DFT results

## NbP [I4_1md], suspended (100)-oriented film, 0.67 nm in thickness,, slab of 4 atomic layers, ordered H adlayer (2.6 atoms/nm²) on the top surface, 300 K, transport along [001]
PBEsol + non-self-consistent spin-orbit coupling on rescaled r²SCAN geometries results
remark: not checked against measurements
ballistic conductance normalised to width: 2.69 G₀/nm
ballistic Landauer conductance per cross-sectional area G/A: 0.314 ×10¹⁵ S/m²
conductance per unit cross section relative to bulk in the ballistic limit: 12.6
(σ/τ)/(σ/τ)_bulk at equal constant τ: 12.6
ballistic conductance normalized to the clean-film value in the same crystallographic direction: 1.17

## (111)-oriented polar orthorhombic Hf0.5Zr0.5O2 (space group Pca2_1) between short-circuited (0001)-oriented ruthenium electrodes, 6 cation planes thick, ordered alloy, hcp Ru strained to fit the film, abrupt single-domain model, polarization counted from cubic fluorite, with Sr in place of all the outermost cations and 1 O removed for each outermost cation at its top interface, polarized toward the top interface, planes counted from the interface that the polarization points away from
r²SCAN+rVV10 results
remark: not checked against measurements
out-of-plane polar displacement of cations relative to anions in cation layer 1: 0.16 Å
out-of-plane polar displacement of cations relative to anions in cation layer 2: 0.19 Å
out-of-plane polar displacement of cations relative to anions in cation layer 3: 0.18 Å
out-of-plane polar displacement of cations relative to anions in cation layer 4: 0.18 Å
out-of-plane polar displacement of cations relative to anions in cation layer 5: 0.12 Å